Simulation summary

Sc$_4$Ir$_2$CuAgAl$_8$ (Cm) by SevenNet-l3i5 (machine-learned potential) => bulk modulus 104 GPa